{"formula": "triclinic KRbH2S2O6", "sg": "P1, no. 1", "case": "uniaxial strain ∥ [001]: -3%", "xc": "HSE", "longest distance from S to its first shell of neighbours [Å]": 1.619, "mean transverse strain [%]": 0.794}
{"formula": "triclinic C32H22CuN8O4S4", "sg": "P1, no. 1", "xc": "rVV10", "longest distance from S to its first shell of neighbours [Å]": 1.744}
{"formula": "ZnCdHg3S2Te3", "sg": "Pm", "case": "+0.5% biaxial strain in the (001) plane", "xc": "r²SCAN", "longest distance from S to its first shell of neighbours [Å]": 2.733, "strain normal to the (001) plane [%]": -0.378}
{"formula": "NbW2S3Te3", "sg": "Cm", "case": "+1.2% biaxial strain in the (100) plane", "xc": "r²SCAN+D3(BJ)", "longest distance from S to its first shell of neighbours [Å]": 2.457, "strain normal to the (100) plane [%]": -1.109}
{"formula": "monoclinic InSH", "sg": "Pm, no. 6", "case": "uniaxial strain ∥ [001]: +1%", "xc": "HSE06+D3", "longest distance from S to its first shell of neighbours [Å]": 2.521, "mean transverse strain [%]": -0.088}
{"formula": "monoclinic TeSO4", "sg": "C2/c, no. 15", "case": "at 8 GPa", "xc": "HSE06+D3", "longest distance from S to its first shell of neighbours [Å]": 1.443, "change in volume [%]": -30.19}
{"formula": "monoclinic C34H22S4", "sg": "C2/m, no. 12", "case": "at 0.5 GPa", "xc": "rVV10", "longest distance from S to its first shell of neighbours [Å]": 1.765, "change in volume [%]": -3.906}
{"formula": "monoclinic Pt4SnS10", "sg": "C2/m, no. 12", "case": "at 1.5 GPa", "xc": "r²SCAN+D3(BJ)", "longest distance from S to its first shell of neighbours [Å]": 2.545, "change in volume [%]": -4.648}
{"formula": "Pb8S5SeTe2", "sg": "P2/m", "case": "+3% uniaxial strain along [001]", "xc": "HSE", "longest distance from S to its first shell of neighbours [Å]": 3.097, "mean transverse strain [%]": -0.928}
{"formula": "monoclinic Re2Mo2SSe7", "sg": "Cm, no. 8", "case": "uniaxial strain ∥ [001]: -1.6%", "xc": "r²SCAN+D3(BJ)", "longest distance from S to its first shell of neighbours [Å]": 2.399, "mean transverse strain [%]": 0.424}
{"formula": "AgCNS", "sg": "C2/c", "case": "+1.5% uniaxial strain along [100]", "xc": "r²SCAN", "longest distance from S to its first shell of neighbours [Å]": 1.639, "mean transverse strain [%]": -0.567}
{"formula": "Ge6S3Se2Te", "sg": "Cm", "case": "-2.4% biaxial strain in the (001) plane", "xc": "GGA-PBEsol", "longest distance from S to its first shell of neighbours [Å]": 3.145, "strain normal to the (001) plane [%]": 2.688}
{"formula": "orthorhombic Hg4BeSe3S2", "sg": "Imm2, no. 44", "case": "at 1 GPa", "xc": "r²SCAN", "longest distance from S to its first shell of neighbours [Å]": 2.551, "change in volume [%]": -1.649}
{"formula": "triclinic C14H12O8S4", "sg": "P-1, no. 2", "case": "uniaxial strain ∥ [001]: +0.5%", "xc": "r²SCAN+D3(BJ)", "longest distance from S to its first shell of neighbours [Å]": 1.760}
{"formula": "monoclinic Sn3TiS6Se2", "sg": "C2, no. 5", "case": "(100) in-plane biaxial strain of +0.8%", "xc": "r²SCAN", "longest distance from S to its first shell of neighbours [Å]": 2.635, "strain normal to the (100) plane [%]": -0.763}
{"formula": "monoclinic SnCdSTe", "sg": "Cm, no. 8", "case": "at 4.5 GPa", "xc": "GGA-PBEsol", "longest distance from S to its first shell of neighbours [Å]": 2.869, "change in volume [%]": -6.507}
{"formula": "triclinic C4N5S3", "sg": "P-1, no. 2", "case": "at 1.5 GPa", "xc": "r²SCAN+D3(BJ)", "longest distance from S to its first shell of neighbours [Å]": 1.722, "change in volume [%]": -6.985}
{"formula": "orthorhombic elemental sulfur", "sg": "Pnnm, no. 58", "case": "at 3 GPa", "xc": "r²SCAN+D3(BJ)", "longest distance from S to its first shell of neighbours [Å]": 2.046, "change in volume [%]": -14.58}
{"formula": "monoclinic pentavanadium octasulfide", "sg": "C2/m, no. 12", "case": "(100) in-plane biaxial strain of +1.5%", "xc": "r²SCAN", "longest distance from S to its first shell of neighbours [Å]": 2.525, "strain normal to the (100) plane [%]": -0.730}
{"formula": "monoclinic Ca4GeTe2S3", "sg": "C2, no. 5", "case": "uniaxial strain ∥ [100]: -0.8%", "xc": "HSE", "longest distance from S to its first shell of neighbours [Å]": 3.058, "mean transverse strain [%]": 0.164}
{"formula": "monoclinic Zr2AuAg3K4S8", "sg": "C2, no. 5", "case": "uniaxial strain ∥ [001]: -0.8%", "xc": "GGA-PBEsol", "longest distance from S to its first shell of neighbours [Å]": 2.550, "mean transverse strain [%]": 0.189}
{"formula": "monoclinic Cu2AgS2O10", "sg": "C2/m, no. 12", "case": "uniaxial strain ∥ [010]: -1%", "xc": "r²SCAN", "longest distance from S to its first shell of neighbours [Å]": 1.496, "mean transverse strain [%]": 0.211}
{"formula": "orthorhombic SnGe6Se3S2Te2", "sg": "Imm2, no. 44", "case": "at 1 GPa", "xc": "r²SCAN", "longest distance from S to its first shell of neighbours [Å]": 3.202, "change in volume [%]": -2.778}
{"formula": "Ag2HgSnSTe3", "sg": "Cm", "case": "-1.6% biaxial strain in the (010) plane", "xc": "r²SCAN", "longest distance from S to its first shell of neighbours [Å]": 2.744, "strain normal to the (010) plane [%]": 1.469}
{"formula": "Fe4Sb4Se3S", "sg": "P1", "case": "at 5 GPa", "xc": "r²SCAN", "longest distance from S to its first shell of neighbours [Å]": 2.271, "change in volume [%]": -3.712}
{"formula": "orthorhombic GaIn2S", "sg": "Cmcm, no. 63", "xc": "r²SCAN", "longest distance from S to its first shell of neighbours [Å]": 2.904}
{"formula": "Mg2Zn3S5", "sg": "Imm2", "case": "+1% uniaxial strain along [010]", "xc": "HSE", "longest distance from S to its first shell of neighbours [Å]": 2.450, "mean transverse strain [%]": -0.320}
{"formula": "Cu4ZnCdSi2S4Se4", "sg": "P1", "case": "+1% uniaxial strain along [010]", "xc": "r²SCAN", "longest distance from S to its first shell of neighbours [Å]": 2.543, "mean transverse strain [%]": -0.296}
{"formula": "Hg2SO4", "sg": "P2/c", "case": "-2.4% uniaxial strain along [010]", "xc": "r²SCAN+D3(BJ)", "longest distance from S to its first shell of neighbours [Å]": 1.506}
{"formula": "Cu2ZnSiS4", "sg": "Pc", "case": "-3% biaxial strain in the (001) plane", "xc": "HSE", "longest distance from S to its first shell of neighbours [Å]": 2.391, "strain normal to the (001) plane [%]": 3.059}
{"formula": "monoclinic HgCu2SiSeS2Te", "sg": "Cm, no. 8", "case": "uniaxial strain ∥ [001]: +2%", "xc": "HSE", "longest distance from S to its first shell of neighbours [Å]": 2.351, "mean transverse strain [%]": -0.653}
{"formula": "triclinic Cs2H2SSe", "sg": "P-1, no. 2", "xc": "r²SCAN", "longest distance from S to its first shell of neighbours [Å]": 1.343}